Simulation summary

Within PET-OMat-S (machine-learned potential), MgHgZn$_{2}$Te$_{4}$ (P-4m2, tetragonal) (-0.75% strain applied along the [100] axis) (remark: without LO-TO splitting) is found to have a highest phonon wavenumber at q = 0 (without LO–TO splitting) of 272 cm^-1.
MgZnSe$_{2}$ (P3m1, trigonal) (+0.8% isotropic strain within the (0001) plane) was studied in GGA-PBEsol (remark: without LO-TO splitting), where its highest phonon wavenumber at q = 0 (without LO–TO splitting) equals 289 cm^-1.